Computed values

Within transition-state theory on r2SCAN+rVV10 (no better than guessing on published processes), the initial uptake of HfCl4 after the inhibitor 3-hexyne (100 Pa; a layer with a one-molecule gap in each cell wherever it stays) on bare Pt(111) versus amorphous SiO2 with 4.1 OH per nm² (precursor at 10 Pa) (remark: this method missed its lab check on sticking probabilities; first steps on ideal surfaces, not a film's selectivity; one patch of a glass that a learned potential made; the slab has a lower form; this approach missed its lab check on selectivity; uptake on Pt(111) may be too low) is found to have a log10 of the uptake rate on Pt(111) over that on SiO2 (150 °C) of 0.0.